First-principles data

## MgSnBi2(110) surface (I-42d), film thickness 9.5 Å
r2SCAN results
surface energy: 0.40 J/m2

## Co2Pt2NiAl (P4mm), (110) surface, 5.7 Å film
EAM (force field) results
surface energy: 2.12 J/m2

## ZrMoGe(100) surface (Pnma), film thickness 14.0 Å
SCAN+rVV10 results
remark: doubtful: it includes the strain energy of another functional's geometry
surface energy: 3.04 J/m2

## MnGe2 (I4/mcm), (100) surface, 11.7 Å film
PBEsol results
surface energy: 1.88 J/m2